Computed values

transition-state theory on r²SCAN+rVV10 run on amorphous Y2Si2O7, reaction Y-O + H2O → Y-OH + H-O of one molecule with one Y-O bond, at one 2.26 Å bond picked for a low product, with the attacked Y bonded to 8 O, and the leaving O to 1 Si and 2 Y at angles of 98° and 141° to the bond (remark: not checked against measurements; a learned potential made the glass; other bonds change too; the search is unsure in glasses with a metal; the attacked bond doesn't fully break; a higher saddle may lie on the way; no tunnelling or back reaction) finished: log₁₀ of the elementary-step rate constant in s⁻¹ once the molecule has reached the bond, at 400 °C = 8.0, log10 of the rate in s⁻¹, normalized per bond, at the equilibrium gas loading for 1 bar and 400 °C = 8.0, log₁₀ of the elementary-step rate constant in s⁻¹ once the molecule has reached the bond, at 900 °C = 10.3, log10 of the rate in s⁻¹, normalized per bond, at the equilibrium gas loading for 1 bar and 900 °C = 8.9
r²SCAN+rVV10 + harmonic transition-state theory on rescaled rev-vdW-DF2 geometries and vibrations run on N ingress at the Al-terminated (110) face of Al3Ta, θ_N = 1.4 atoms/nm², lowest surface minimum → lowest subsurface minimum ≤ 2.15 Å deep (remark: not checked against measurements; a lower route may have been missed) finished: decimal logarithm of the rate constant k in reciprocal seconds at 200 °C = -7.6, decimal logarithm of the rate constant k in reciprocal seconds at 300 °C = -4.0, decimal logarithm of the rate constant k in reciprocal seconds at 400 °C = -1.5
BEEF-vdW + harmonic transition-state theory on rescaled rev-vdW-DF2 geometries and vibrations run on outward H diffusion at Rh(111), the most weakly bound atom of an adsorbed layer of 14.2 H atoms/nm² (8 per cell), with the others left on the surface, from its most stable site up to 2.15 Å deep to that on the surface, no tunneling (remark: not checked against measurements) finished: decimal logarithm of the rate constant k in reciprocal seconds at 200 °C = 10.5, decimal logarithm of the rate constant k in reciprocal seconds at 300 °C = 10.9, decimal logarithm of the rate constant k in reciprocal seconds at 400 °C = 11.2
transition-state theory on r²SCAN-D4//PBE0-D3(BJ) with Lindemann falloff run on gas-phase reaction Al(C2H5)2(acac) → Al(CH3C(O)CHC(CH2)O)(C2H5) + C2H6, acac: acetylacetonate (remark: the same calculation in ωB97M-V missed its lab check on main-group rates) finished: base-10 logarithm of the reaction rate constant in s⁻¹ at 300 °C in N2 at 100 Pa = -6.6
transition-state theory on r²SCAN-D4//PBE0-D3(BJ) with Lindemann falloff run on gas-phase reaction SiF3CH3 → CH3F + SiF2 (remark: the same calculation in ωB97M-V missed its lab check on main-group rates) finished: base-10 logarithm of the reaction rate constant in s⁻¹ at 300 °C in N2 at 100 Pa = -31.3
rev-vdW-DF2 + harmonic transition-state theory run on diffusion of O toward the bulk at the Ni/Si-terminated NiSi(111) surface, axes b < a < c, the most weakly bound atom of an adsorbed layer of 5.2 O atoms/nm² (4 per cell), with the others left on the surface, from its most stable site on the surface to that up to 2.15 Å deep (remark: not checked against measurements; the layer reconstructs the surface, and other reconstructions may be lower; rough, as the saddle is mainly a motion of other atoms; the saddle leads to a state with a displaced host atom) finished: decimal logarithm of the rate constant k in reciprocal seconds at 200 °C = -9.9, decimal logarithm of the rate constant k in reciprocal seconds at 300 °C = -5.9, decimal logarithm of the rate constant k in reciprocal seconds at 400 °C = -3.1
transition-state theory on PBE0-D3(BJ) with Lindemann falloff run on gas-phase reaction Al(CH3CH(CH2)CH3)2(MeCp) → AlH(CH3CH(CH2)CH3)(MeCp) + CH3C(CH2)CH3 (remark: the same calculation in ωB97M-V missed its lab check on main-group rates) finished: base-10 logarithm of the reaction rate constant in s⁻¹ at 300 °C in N2 at 100 Pa = 0.7
transition-state theory on r²SCAN+rVV10 run on carbon-doped oxide (SiCOH) with one CH3 per Si (amorphous Si22C22O33H66 model), reaction Si-O + HCl → Si-Cl + H-O of one molecule with one Si-O bond, for a single site chosen for its low-energy product, bond length 1.65 Å, the Si under attack bound to 3 O and 1 C and the departing O to 2 Si at 128° to that bond (remark: not checked against measurements; the glass is a bond-switching model; may be several orders of magnitude too high; rough, as the saddle's unstable mode wasn't resolved; no tunnelling or back reaction) finished: log₁₀ of the elementary-step rate constant in s⁻¹ once the molecule has reached the bond, at 25 °C = -10.5, log10 of the rate in s⁻¹, normalized per bond, at the equilibrium gas loading for 1 bar and 25 °C = -14.2
transition-state theory on r²SCAN+rVV10 run on amorphous-phase Si4O5N2, reaction Si-O + HF → Si-F + H-O of one molecule with one Si-O bond, for a single site chosen for its low-energy product, bond length 1.65 Å, the Si under attack bound to 2 O and 2 N and the departing O to 2 Si at 91° to that bond (remark: not checked against measurements; a learned potential made the glass; may be several orders of magnitude too high; the attacked bond doesn't fully break; no tunnelling or back reaction) finished: log₁₀ of the elementary-step rate constant in s⁻¹ once the molecule has reached the bond, at 25 °C = 5.5, log10 of the rate in s⁻¹, normalized per bond, at the equilibrium gas loading for 1 bar and 25 °C = 0.1
r²SCAN+rVV10 + harmonic transition-state theory on rescaled rev-vdW-DF2 geometries and vibrations run on outward N diffusion at Ta(110), nitrogen at 1.6 atoms per nm², moving from its lowest energy minimum at depths of 2.15 to 4.3 Å to its lowest at depths up to 2.15 Å finished: decimal logarithm of the rate constant k in reciprocal seconds at 200 °C = -8.7, decimal logarithm of the rate constant k in reciprocal seconds at 300 °C = -4.9, decimal logarithm of the rate constant k in reciprocal seconds at 400 °C = -2.2
r²SCAN+rVV10 + harmonic transition-state theory on rescaled rev-vdW-DF2 geometries and vibrations run on outward transport of oxygen atoms at the CoSi2 (111) facet terminated by silicon, 2.0 oxygen atoms per square nanometer, reaching the best surface site from the best buried site no deeper than 2.58 Å (remark: not checked against measurements; the thin clean slab is slightly more stable with its upper planes slid) finished: decimal logarithm of the rate constant k in reciprocal seconds at 200 °C = 6.0, decimal logarithm of the rate constant k in reciprocal seconds at 300 °C = 7.2, decimal logarithm of the rate constant k in reciprocal seconds at 400 °C = 8.1
RPBE + harmonic transition-state theory on rescaled rev-vdW-DF2 geometries and vibrations run on N migration toward the interior of molybdenum at its stepped (321) surface, θ_N = 1.8 atoms/nm², lowest surface minimum → lowest subsurface minimum ≤ 2.15 Å deep finished: decimal logarithm of the rate constant k in reciprocal seconds at 200 °C = -13.2, decimal logarithm of the rate constant k in reciprocal seconds at 300 °C = -8.6, decimal logarithm of the rate constant k in reciprocal seconds at 400 °C = -5.4
transition-state theory on ωB97M(2)//PBE0-D3(BJ) with Lindemann falloff run on gas-phase reaction SiI3OCH3 → SiHI3 + HCHO (remark: the same calculation in ωB97M-V missed its lab check on main-group rates) finished: base-10 logarithm of the reaction rate constant in s⁻¹ at 300 °C in N2 at 100 Pa = -17.1
transition-state theory on r²SCAN+rVV10 run on low-k organosilicate glass (SiCOH) with a 1:3 CH3:Si ratio (Si30C10O55H30 supercell), reaction Si-O + HCl → Si-Cl + H-O of one molecule with one Si-O bond, attack on Si bonded to 4 O, cleaving one typical 1.62 Å bond to O that bridges 2 Si at 132° (remark: not checked against measurements; the glass is a bond-switching model; may be several orders of magnitude too high; the highest of 2 saddles; no tunnelling or back reaction) finished: log₁₀ of the elementary-step rate constant in s⁻¹ once the molecule has reached the bond, at 25 °C = -19.1, log10 of the rate in s⁻¹, normalized per bond, at the equilibrium gas loading for 1 bar and 25 °C = -20.8
transition-state theory on ωB97M-V//PBE0-D3(BJ) with Lindemann falloff run on gas-phase reaction AlH(CH3)2 → AlH(CH2) + CH4 (remark: this method missed its lab check on main-group rates) finished: base-10 logarithm of the reaction rate constant in s⁻¹ at 300 °C in N2 at 100 Pa = -17.0
transition-state theory on ωB97M-V//PBE0-D3(BJ) with Lindemann falloff run on the gas-phase reaction cod → cyclo[CH2CHCHCH2CHCHCHCH] + H2, cod: 1,5-cyclooctadiene (remark: this method missed its lab check on main-group rates) finished: base-10 logarithm of the reaction rate constant in s⁻¹ at 300 °C in N2 at 100 Pa = -13.2
transition-state theory on r²SCAN+rVV10 run on amorphous-phase ZrSiO4, reaction Zr-O + H2O → Zr-OH + H-O of one molecule with one Zr-O bond, reaction at one typical 2.23 Å bond, where the attacked Zr has 7 O ligands and the departing O binds 4 Zr at 97°, 109° and 140° to that bond (remark: not checked against measurements; a learned potential made the glass; other bonds change too; may be several orders of magnitude too high; the search is unsure in glasses with a metal; includes the molecule's move from another atom, where it may react more easily; rough, as the saddle's unstable mode wasn't resolved; the attacked bond doesn't fully break; no tunnelling or back reaction) finished: log₁₀ of the elementary-step rate constant in s⁻¹ once the molecule has reached the bond, at 25 °C = -15.9
transition-state theory on ωB97M-V//PBE0-D3(BJ) with Lindemann falloff run on gas-phase reaction HMe-amd → CH3NCCH2 + CH3NH2, HMe-amd: N,N'-dimethylacetamidine (remark: this method missed its lab check on main-group rates) finished: base-10 logarithm of the reaction rate constant in s⁻¹ at 300 °C in N2 at 100 Pa = -16.1
RPBE + harmonic transition-state theory on rescaled rev-vdW-DF2 geometries and vibrations run on inward diffusion of N at the Si-terminated hexagonal MoSi2(10-11) surface, θ_N = 1.4 atoms/nm², lowest surface minimum → lowest subsurface minimum ≤ 2.15 Å deep (remark: not checked against measurements) finished: decimal logarithm of the rate constant k in reciprocal seconds at 200 °C = -0.8, decimal logarithm of the rate constant k in reciprocal seconds at 300 °C = 1.6, decimal logarithm of the rate constant k in reciprocal seconds at 400 °C = 3.3
transition-state theory on ωB97M(2)//PBE0-D3(BJ) with Lindemann falloff run on gas-phase reaction Al(CH3CH(CH2)CH3)2I → AlH(CH3CH(CH2)CH3)I + CH3C(CH2)CH3 (remark: the same calculation in ωB97M-V missed its lab check on main-group rates; the saddle lies below the separated products) finished: base-10 logarithm of the reaction rate constant in s⁻¹ at 300 °C in N2 at 100 Pa = 2.4
transition-state theory on r²SCAN+rVV10 run on hydrogenated amorphous silicon carbonitride (SiCN:H) with 39% H (modelled as Si36N22C28H54), reaction Si-C + HCl → Si-Cl + H-C of one molecule with one Si-C bond, at one 1.89 Å bond picked for a low transition state and for a low product, with the attacked Si bonded to 1 H, 1 N and 2 C, and the leaving C to 1 H and 3 Si at angles of 90°, 110° and 146° to the bond (remark: not checked against measurements; the glass is a bond-switching model; may be several orders of magnitude too high; the highest of 2 saddles; no tunnelling or back reaction) finished: log₁₀ of the elementary-step rate constant in s⁻¹ once the molecule has reached the bond, at 25 °C = -2.8, log10 of the rate in s⁻¹, normalized per bond, at the equilibrium gas loading for 1 bar and 25 °C = -2.9
transition-state theory on r²SCAN+rVV10 run on non-crystalline SiCN hydrogenated to 21 at.% H (cell formula Si46N32C26H28), reaction Si-C + NH3 → Si-NH2 + H-C of one molecule with one Si-C bond, attack at the Si of one SiN2C2 unit, 1.9 Å bond taken as typical, leaving C attached to 2 H and 2 Si at 107°, 110° and 112° to this bond (remark: not checked against measurements; the glass is a bond-switching model; other bonds change too; this glass's gap and easiest reactions may be those of defects; the highest of 2 saddles; includes the molecule's move from another atom, where it may react more easily; a higher saddle may lie on the way; no tunnelling or back reaction) finished: log₁₀ of the elementary-step rate constant in s⁻¹ once the molecule has reached the bond, at 400 °C = 7.9, log₁₀ of the elementary-step rate constant in s⁻¹ once the molecule has reached the bond, at 900 °C = 10.1
transition-state theory on PBE0-D3(BJ) with Lindemann falloff run on gas-phase reaction Nb(N(CH3)2)5 → Nb(CH3NCH2)(N(CH3)2)3 + HN(CH3)2 (remark: the same calculation in ωB97M-V missed its lab check on main-group rates) finished: base-10 logarithm of the reaction rate constant in s⁻¹ at 300 °C in N2 at 100 Pa = 2.7
transition-state theory on ωB97M(2)//PBE0-D3(BJ) with Lindemann falloff run on gas-phase reaction CH2CHCHCCH2 → CH2CCHCCH + H2 (remark: the same calculation in ωB97M-V missed its lab check on main-group rates) finished: base-10 logarithm of the reaction rate constant in s⁻¹ at 300 °C in N2 at 100 Pa = -19.5
BEEF-vdW + harmonic transition-state theory on rescaled rev-vdW-DF2 geometries and vibrations run on outward diffusion of C at the stepped Ir(211) surface, 1.4 C atoms/nm², from its most stable site 2.15 to 4.3 Å deep to that up to 2.15 Å deep finished: decimal logarithm of the rate constant k in reciprocal seconds at 200 °C = -2.1, decimal logarithm of the rate constant k in reciprocal seconds at 300 °C = 0.5, decimal logarithm of the rate constant k in reciprocal seconds at 400 °C = 2.4
transition-state theory on CCSD(T)//ωB97M-V with Lindemann falloff run on the gas-phase reaction cyclo[CH2CH2CH2CH2CH2CH2] → cyclo[CH2CH2CH2CH2CHCH] + H2 (remark: the same calculation in ωB97M-V missed its lab check on main-group rates) finished: base-10 logarithm of the reaction rate constant in s⁻¹ at 300 °C in N2 at 100 Pa = -30.8
rev-vdW-DF2 + harmonic transition-state theory run on inward hopping of C at the W (110) facet, θ_C = 1.8 atoms/nm², lowest surface minimum → lowest subsurface minimum ≤ 2.15 Å deep finished: decimal logarithm of the rate constant k in reciprocal seconds at 200 °C = -10.9, decimal logarithm of the rate constant k in reciprocal seconds at 300 °C = -6.8, decimal logarithm of the rate constant k in reciprocal seconds at 400 °C = -3.9
rev-vdW-DF2 + harmonic transition-state theory run on O outdiffusion at θ-CuAl2(001) (Al termination), least strongly bound atom of the O adlayer (9.6 nm⁻², 7 per cell), from its lowest-energy site within 2.15 Å below the surface to its lowest-energy adsorption site, other adatoms remaining on the surface (remark: not checked against measurements; the layer reconstructs the surface, and other reconstructions may be lower; a host atom moved far off its site; a whole plane shifted sideways, so it may depend on the slab's size) finished: decimal logarithm of the rate constant k in reciprocal seconds at 200 °C = 4.2, decimal logarithm of the rate constant k in reciprocal seconds at 300 °C = 5.7, decimal logarithm of the rate constant k in reciprocal seconds at 400 °C = 6.8
transition-state theory on r²SCAN+rVV10 run on amorphous SiO2 with one OH group to six Si (modelled as Si36O75H6), reaction Si-O + HF → Si-F + H-O of one molecule with one Si-O bond, at one 1.61 Å bond picked as typical, with the attacked Si bonded to 4 O, and the leaving O to 2 Si at an angle of 156° to the bond (remark: not checked against measurements; the glass is a bond-switching model; may be several orders of magnitude too high; rough, as the saddle's unstable mode wasn't resolved; the attacked bond doesn't fully break; no tunnelling or back reaction) finished: log₁₀ of the elementary-step rate constant in s⁻¹ once the molecule has reached the bond, at 25 °C = -8.3, log10 of the rate in s⁻¹, normalized per bond, at the equilibrium gas loading for 1 bar and 25 °C = -12.1
transition-state theory on ωB97M-V//PBE0-D3(BJ) with Lindemann falloff run on gas-phase reaction Al(CH3CH(CH2)CH3)2(iPr-amd) → AlH(CH3CH(CH2)CH3)(iPr-amd) + CH3C(CH2)CH3, iPr-amd: N,N'-diisopropylacetamidinate (remark: this method missed its lab check on main-group rates) finished: base-10 logarithm of the reaction rate constant in s⁻¹ at 300 °C in N2 at 100 Pa = -4.5
transition-state theory on r²SCAN+rVV10 run on fluorinated silica glass (SiOF) at 7 at.% F (simulated as Si36F8O68), reaction Si-F + NH3 → Si-NH2 + HF of one molecule with one Si-F bond, for a single 1.58 Å bond judged typical, the attacked silicon binding fluorine at 1.58 Å and three oxygen atoms at 1.60, 1.62 and 1.62 Å, the leaving fluorine binding 1 Si (remark: not checked against measurements; the glass is a bond-switching model; may be several orders of magnitude too high; no tunnelling or back reaction) finished: log₁₀ of the elementary-step rate constant in s⁻¹ once the molecule has reached the bond, at 25 °C = -10.7, log10 of the rate in s⁻¹, normalized per bond, at the equilibrium gas loading for 1 bar and 25 °C = -10.7
transition-state theory on ωB97M-V with Lindemann falloff run on gas-phase reaction SiH3Cl → SiH2 + HCl (remark: this method missed its lab check on main-group rates; the saddle lies below the separated products) finished: base-10 logarithm of the reaction rate constant in s⁻¹ at 300 °C in N2 at 100 Pa = -14.5